Compound	Case	Theory	Remark	¹H isotropic hyperfine coupling constant [MHz]	Weakest principal hyperfine coupling to the hydrogen-1 nucleus [MHz]	Principal ¹H hyperfine coupling constant of intermediate magnitude [MHz]	A<sub>max</sub>(¹H) (hyperfine principal value of largest magnitude) [MHz]
amorphous InGaZnO4 of low density (5.53 g/cm³)	H atom (neighbours Zn at 1.79 Å (which has 5 O), Zn at 1.82 Å (3 O); nearest O at 2.31 and 2.51 Å) at interstitial H (charge 0; as H on metal; nearest metals Zn at 1.8 Å, Zn at 1.8 Å, Zn at 2.8 Å, Ga at 3.1 Å and Ga at 3.1 Å)	DFT-r2SCAN	a learned potential made the glass; the structure isn't a minimum in HSE06; this form is never the stable one in HSE06	693	691	692	696